DFT results

DFT-PBE gives the (110) face of orthorhombic tridymite (silicon dioxide) (space group C222₁) (13.1 Å film) an E_vac − E_CBM of 4.6 eV. Experiment gives SiO2 (amorphous) an electron affinity of 0.9 eV (298 K).
PET-MAD-S 1.6 (machine-learned potential) predicts that the (11-20) surface of MgLu (space group P-6m2) (4.9 Å film) has an E_surf of 1.0 J/m2.